First-principles data

Compound	Symmetry	System	Method	Remark	Result
MoCo2NiSi5	Cm	+1% uniaxial strain along [001], other dimensions held	DFT-r2SCAN	-	avg. NN distance rNN 2.322 angstrom; distance from nickel to the closest atom in its first coordination shell 2.314 angstrom; largest Ni–ligand distance in the first coordination shell 2.415 angstrom
Ga4Nb3Ti	Pmm2	+3% biaxial strain in the (001) plane, other dimensions held	DFT-r2SCAN	-	avg. NN distance rNN 2.586 angstrom; distance from niobium to the closest atom in its first coordination shell 2.662 angstrom; largest Nb–ligand distance in the first coordination shell 3.296 angstrom
Sc5Ir4Ga	P4/mmm	on the lattice of Sc5Co4Ga	DFT-r2SCAN	-	avg. NN distance rNN 2.752 angstrom; mean distance d_avg of the 8 nearest atoms from the Ir site 2.756 angstrom
ordered MgHf0.5Ti0.5N2	P1	-	DFT-HSE06	doubtful: the cells may differ in a second way, such as a distortion that only some of them made, so their differences needn't come from the stated change	avg. NN distance rNN 2.093 angstrom